Calculated properties

PBEsol on rescaled r²SCAN geometries predicts that the F-S pair (F off-centre on a vacant Mo site and S on Mo's site) in Mo [Im-3m] (108-site supercell) (remark: not checked against measurements; may include binding to the vacancy beside F; the two sharing one site, which wasn't tried, may be lower; only an order of magnitude, with no vibrational entropy) has a log10 of the equilibrium association constant K = [XY]/([X][Y]) in dilute solution at 100 °C (pair and free-solute concentrations per host atom) of 14.8 and a log10 of the equilibrium association constant K = [XY]/([X][Y]) in dilute solution at 400 °C (pair and free-solute concentrations per host atom) of 8.1.